DFT-PBEsol predicts that AlGaAg2O4 [C2/m, #12] (at 5 gigapascals) has a cell parameter a of 11.69 Å, a length of lattice vector b of 2.865 Å, a unit-cell edge length c of 5.026 Å, a mass per unit volume of 7.430 g/cm^3, a mean nearest-neighbour (NN) spacing of 2.049 Å and a d_min(O–first shell) of 1.911 Å.